Computed values

- entrance-channel complex of the gas-phase Ta(NH$_{2}$)$_{3}$Br$_{2}$ + NH$_{3}$ → Ta(NH$_{2}$)$_{4}$Br + HBr protolysis, spin singlet: ωB97X-D3(BJ) Ta-Br internuclear distance for the bond broken in going from reactants to products 2.59 Å, Mayer bond order of the Ta–Br bond broken in the reaction 0.85, H-N internuclear distance for the bond broken in going from reactants to products 1.02 Å, Mayer bond order of the H–N bond broken in the reaction 0.96, Ta-N internuclear distance for the bond formed in going from reactants to products 2.36 Å, Ta-N MBO (bond formed on reaction) 0.41